1. diamond cubic Si (Fd-3m), S on Si's site, charge +1, spin 1/2, about C3v symmetry, nucleus: Si with 3 Si at 2.35 Å and 1 S at 2.45 Å, with the most spin, mean of 3 alike: PBEsol on HSE06 geometries net spin on the atom (in its Voronoi cell) 0.097 electrons